Calculated properties

When the elementary step CH3OH* ⟶ CH3O* + H* on a Ru(0001) surface precovered with hexafluoroacetylacetonate at 1.3 nm⁻² (1.59 nm² cell, hfac: hexafluoroacetylacetonate) is calculated with optB88-vdW//rev-vdW-DF2 (remark: the same calculation in rev-vdW-DF2 missed its lab check on clean surfaces' barriers; the barrier may be too high, as the path starts above the reactants' lowest state), the forward activation barrier from the adsorbed reactant is 1.17 eV and the reverse reaction barrier with respect to separately adsorbed products is 1.58 eV.
When Si3H8* → SiH3SiH2* + SiH3* on F-precovered, Si-terminated Mo3Si(110) (14.8 F/nm²) (in-plane cell area 1.35 nm²) is calculated with rev-vdW-DF2 (remark: this method missed its lab check on clean surfaces' barriers; the surface itself rearranges; the layer rearranges into a lower form than its reference; it may split as it lands; the layer has a lower arrangement that the search missed; counts from the reactant's rearranged layer; the top may be too high, as its layer is in a higher form than the reactant's; may include a further rebuilding of the surface; the barrier may be too low, as DFT didn't follow the whole path; an earlier saddle may be higher), the forward activation barrier from the adsorbed reactant is 3.03 eV.
When the decomposition of surface-bound CHC(O)CHCC to surface-bound CCCHC(C)O and hydrogen adatom on Rh(100) is calculated with optB88-vdW//rev-vdW-DF2 (remark: the same calculation in rev-vdW-DF2 missed its lab check), the forward activation barrier from the adsorbed reactant is 0.76 eV.
We ran r²SCAN+rVV10//rev-vdW-DF2 on *N2O → *NO + *N on Ir(111) predosed with chlorine to 7.8 atoms nm⁻² (in-plane cell area 1.03 nm²) (remark: the same calculation in rev-vdW-DF2 missed its lab check on clean surfaces' barriers; the search may have missed a lower arrangement of the layer; an earlier saddle may be higher) and found that its forward activation barrier from the adsorbed reactant is 1.08 eV and its transition-state energy relative to the gas-phase reactant is 0.85 eV.